{"compound": "clean (100) facet of Cu", "system": "MoCl5 adsorbed on a full inhibitor layer of butanethiol (bound by BuSH → C4H9S* + ½ H2; 5.9 per nm²), lateral cell area: 1.01 nm²", "method": "optB88-vdW//r²SCAN+rVV10", "remark": "not checked against measurements; the adsorbed precursor is ionized, so this holds only at about one per cell", "adsorption energy for molecular (undissociated) adsorption, negative if favorable [eV]": -1.31}
{"compound": "OH-terminated amorphous HfO2 (6.7 OH nm⁻²)", "system": "reaction O-H* + Mo(PhEt)2 → O-Mo(PhEt)(PhEt·H)* (Mo(PhEt)2 = bis(ethylbenzene)molybdenum), supercell area 1.19 nm², p_gas = 10 Pa", "method": "transition-state theory on ωB97M-V//r²SCAN+rVV10", "remark": "r2SCAN+rVV10 missed its lab check on sticking probabilities; a lower path may exist; crowded by its periodic images; one patch of a glass that a learned potential made; the product can fall back, so it assumes a further step that takes 1 s", "log10 of net reaction events per site per second at 150 °C, disregarding competing reactions": -11.3, "log10 of net reaction events per site per second at 250 °C, disregarding competing reactions": -7.6, "log10 of net reaction events per site per second at 350 °C, disregarding competing reactions": -8.5, "log10 of net reaction events per site per second at 450 °C, disregarding competing reactions": -9.5}
{"compound": "amorphous Si3N4 with 4.3 NH2 and 4.3 NH per nm²", "system": "tetrakis(dimethylamido)hafnium adsorbed on a full inhibitor layer of benzoic acid (bound by PhCOOH + NH2* → C7H5O2* + NH3; 4.3 per nm²), 1.16 nm² cell", "method": "transition-state theory on r²SCAN+rVV10", "remark": "not checked against measurements; one patch of a glass that a learned potential made; the slab has a lower form; with estimated vibrations", "Arrhenius parameter Ea of molecular desorption at 250 °C [eV]": 0.65, "log10 of the attempt frequency for molecular desorption in s⁻¹ at 250 °C": 19.1, "log10 of the molecular desorption rate constant in s⁻¹ at 150 °C": 11.4, "log10 of the molecular desorption rate constant in s⁻¹ at 250 °C": 12.9}
{"compound": "clean (110) facet of W", "system": "reaction [C6H5S]* + HfCl4 → Cl* + [C6H5S]HfCl3* at a full inhibitor layer of benzenethiol (bound by PhSH → C6H5S* + ½ H2; 2.0 per nm²), less one molecule per cell,, lateral cell area: 1.48 nm²", "method": "r²SCAN+rVV10", "remark": "not checked against measurements", "reaction energy from the separated reactants to the adsorbed products [eV]": -2.39}
{"compound": "bare TiN(100)", "system": "reaction Ru(tmm)(CO)3 → Ru(tmm)(CO)2* + CO* (Ru(tmm)(CO)3 = tricarbonyl(trimethylenemethane)ruthenium) at a full inhibitor layer of butylsilane (bound by SiH3(nBu) → SiC4H11* + ½ H2; 5.6 per nm²), 1.78 nm² cell, gas at 10 Pa", "method": "transition-state theory on rev-vdW-DF2//r²SCAN+rVV10", "remark": "not checked against measurements; from a constrained structure, not a true saddle; its electronic state is in doubt; the final products' energy is unknown; with estimated vibrations", "log10 of net reaction events per site per second at 150 °C, disregarding competing reactions": -69.1, "log10 of net reaction events per site per second at 250 °C, disregarding competing reactions": -56.4, "log10 of net reaction events per site per second at 350 °C, disregarding competing reactions": -47.7}
{"compound": "amorphous SiO2 with 4.1 OH per nm²", "system": "reaction C4H11O2Si* + H2O → C4H12O3Si + H* at a full inhibitor layer of butyltrihydroxysilane (bound by Si(nBu)(OH)3 + H* → SiC4H11O2* + H2O; 2.8 per nm²), 1.45 nm² cell", "method": "ωB97M-V//r²SCAN+rVV10", "remark": "r2SCAN+rVV10 missed its lab check on layers' densities and losses; one patch of a glass that a learned potential made; the slab has a lower form", "Ea from the adsorbed state [eV]": 1.78, "apparent barrier (transition state vs. separated reactants) [eV]": 0.99, "reaction energy from the separated reactants to the adsorbed products [eV]": -0.09, "energy of the separated products relative to the separated reactants [eV]": 1.20, "product desorption energy [eV]": 1.29}
{"compound": "bare Co(0001)", "system": "reaction Hf(NMe2)4 → Hf(NMe2)3* + NMe2* (Hf(NMe2)4 = tetrakis(dimethylamido)hafnium) at a full inhibitor layer of butylphosphonic acid (bound by BuPO3H2 → PC4H10O3* + ½ H2; 5.4 per nm²), 1.47 nm² cell, gas at 10 Pa", "method": "transition-state theory on r²SCAN+rVV10", "remark": "not checked against measurements; a surface atom is drawn up, over an unknown barrier; from a constrained structure, not a true saddle; the final products' energy is unknown; the top may be a constrained point on the way into the layer; with estimated vibrations", "log10 of net reaction events per site per second at 150 °C, disregarding competing reactions": -58.8, "log10 of net reaction events per site per second at 250 °C, disregarding competing reactions": -48.6, "log10 of net reaction events per site per second at 350 °C, disregarding competing reactions": -41.6}
{"compound": "clean (0001) facet of Ru", "system": "reaction C5H7N2* + H2 → IMe + H* at a full inhibitor layer of 1,3-dimethylimidazol-2-ylidene (bound by IMe → C5H7N2* + ½ H2; 3.8 per nm²), supercell area 1.57 nm², p_gas = 10 Pa", "method": "transition-state theory on rev-vdW-DF2//r²SCAN+rVV10", "remark": "r2SCAN+rVV10 missed its lab check on layers' densities and losses", "Ea,des of the gaseous product at 250 °C (Arrhenius) [eV]": 1.44, "log10(k_des/s⁻¹) of the gaseous product at 250 °C": 5.6}
{"compound": "OH-terminated amorphous Al2O3 (7.2 OH nm⁻²)", "system": "reaction O-H* + GaCl3 → O-GaCl2* + HCl at a full inhibitor layer of aniline (bound by aniline + OH* → C6H6N* + H2O; 4.5 per nm²), less one molecule per cell,, supercell area 1.11 nm², p_gas = 10 Pa", "method": "transition-state theory on rev-vdW-DF2//r²SCAN+rVV10", "remark": "not checked against measurements; one patch of a glass that a learned potential made; the slab has a lower form; with estimated vibrations", "Arrhenius activation energy referenced to the adsorbed state at 250 °C [eV]": 0.88, "log10 of the rate constant from the adsorbed state in s⁻¹ at 250 °C": 4.6, "common logarithm of the rate coefficient for the reverse process (per second) at 250 °C": 8.5, "Ea,des of the gaseous product at 250 °C (Arrhenius) [eV]": 0.34, "log10(k_des/s⁻¹) of the gaseous product at 250 °C": 11.7, "log10 of the probability of reaction per gas-surface collision at 250 °C": -4.0}